DFT results

| Crystal | Space group | Case | Method | Result |
|---|---|---|---|---|
| ZnSiN2 | R3m | -2.4% biaxial strain in the (0001) plane | GW (G0W0 from PBE) | calculated E_g 2.08 eV |
| AlGaIn₂Se₆ | #8 | - | DFT (PBE) | ΔE_f -0.63 eV/atom |